* a-InGaZnO4 (low density, 5.53 g/cc), O atom (bonded to 2 In and 1 Zn at 1.92 to 2.08 Å), pristine structure from quench run 4: DFT-r2SCAN (remark: such values missed their lab check; a learned potential made the glass) oxygen-17 quadrupolar coupling C_Q -4.60 MHz, quadrupolar asymmetry parameter ηQ 0.74